DFT results

Crystal & System & Theory & Remark & Smallest bond length between Al of the adsorbate and Sc of the surface [angstrom] & Smallest bond length between H of the adsorbate and Sc of the surface [angstrom] & Al–N bond distance in the adsorbate [angstrom] & C–N bond distance in the adsorbate [angstrom] & Longest Al-H bond length in the adsorbate [angstrom] \\
\hline
AlH3(N(CH3)3) adsorbed on Al/Sc-terminated Al3Sc(111) precovered with 3.0 (Cp) per nm² & 2.03 nm² cell & rev-vdW-DF2 & the surface itself rearranges; may include a further rebuilding of the surface & 3.11 & 1.99 & 2.10 & 1.48 & 1.66 \\